crystal & symmetry & case & theory & remark & result & observed \\
\hline
Zn3CdS4 (zinc cadmium sulfide) & Pm-3m, no. 221 & - & DFT-LDA & - & electronic density of states near the Fermi level (within about 0.4 eV) 0.185 states/eV per atom; highest Γ-point phonon frequency of the simulation cell 324.1 cm-1 & - \\
Sc4InN5 & Immm & - & OFR2 & doubtful: it includes the strain energy of another functional's geometry & formation energy per atom -1.71 eV per atom & - \\
wurtzite-stannite Ag2ZnSiS4 & - & - & DFT-LDA & - & calculated Eg (direct) 1.173 eV & Ag2ZnSiS4 (monoclinic, Pc): band gap = 3.28 eV (direct) \\
SrCuZn2In & Imm2 & - & GGA-PBEsol & - & calculated band gap Eg 0.00 eV & - \\
Hg5 S4 Se1 & I4/mmm, no. 139 & - & r²SCAN & - & formation energy per atom -0.09 eV per atom & - \\
BaCaHf2O6 (barium calcium hafnium oxide) & Imm2, no. 44 & lattice parameters set to SrCaHf2O6 values & G0W0+BSE & - & refractive index at λ = 589 nm from the Bethe–Salpeter equation 2.151 & - \\
Pt1 S4 Se2 Sn2 & P3m1, no. 156 & - & rVV10 & - & compression modulus 41 GPa & - \\
Al2 Mg2 Se3 Te2 & P-3m1, no. 164 & - & PET-OMAD-S+D3(BJ) (machine-learned potential) & - & lowest optical phonon frequency at Γ (imaginary shown as negative) 32.44 cm-1; lattice thermal conductivity at room temperature, averaged over x, y and z 4.107 W m-1 K-1; κL (⊥ c, 300 K) 5.265 W m-1 K-1; lattice thermal conductivity parallel to c (300 K) 1.790 W m-1 K-1; average lattice thermal conductivity of the isotopically pure crystal at room temperature 4.234 W m-1 K-1 & - \\
SrZn2GaSi (strontium zinc gallium silicide) & I4mm, no. 107 & - & optB86b-vdW & - & electronic density of states near the Fermi level (within about 0.2 eV) 0.249 states/eV per atom & - \\
Li2Pb2S3 (lithium lead sulfide) & C2/m, no. 12 & - & r2SCAN+rVV10 & - & effective mass of electrons 0.25 m_0 & - \\
Sr4CdHgAs4 (strontium cadmium mercury arsenide) & Cm, no. 8 & +0.5% (001) biaxial strain & optB88-vdW & - & calculated Eg (direct) 0.213 eV & - \\
Ta-W compound Ta4W3 & P6/mmm, no. 191 & - & HSE & - & electronic density of states near the Fermi level (within about 0.2 eV) 0.601 states/eV per atom & - \\